DFT results

CoPtNi (P4/nmm), (100) surface, 3.9 Å film by PET-OMat-S (machine-learned potential) → surface energy 2.19 J/m²
cubic CdF2, (110)-oriented surface, d_slab = 7.7 Å by DFT-PBE → surface energy 0.48 J/m²
Ag, (001)-oriented surface, d_slab = 14.2 Å by SCC-DFTB (tight binding) → surface energy 1.19 J/m² [experiment: Ag (Fm-3m): mean surface energy 1.14 J/m² (crystal-vapour)]
chalcopyrite CuInSe2 (I-42d), (110)-oriented surface, d_slab = 4.1 Å by DFT-PBEsol → surface energy 0.36 J/m²